Computed values

monoclinic AlCdAgTe₃ (space group Cm), (010) face, film thickness 6.6 Å by PBEsol => electron affinity 4.4 eV
kagome potassium vanadium antimonide, neutral vanadium monovacancy, cell size N_atoms = 27 by r2SCAN => density of states within about 0.4 eV of the Fermi energy 0.513 states/eV per atom
HgCN2 (space group P21/c), Zn substituting for Hg, 12.5% Zn by HLE17 => theoretical widest DOS gap near the Fermi level E_F 2.215 eV, theoretical E_LUMO − E_HOMO 2.215 eV
tetragonal SnAg₆SO₈ (space group I4₁/amd) by r2SCAN => ΔH_f -0.8 eV atom⁻¹